First-principles data

Calculations on tetragonal AlCaNiSi2 (I-4m2) with HSE06 hybrid DFT (remark: without LO-TO splitting) yield a highest optical phonon frequency at Γ of 434 cm^-1. With HSE06 hybrid DFT, we obtain for MgTiRuIr (F-43m) (-2% biaxial strain in the (111) plane) (remark: without LO-TO splitting) a highest optical phonon frequency at Γ of 373 cm^-1.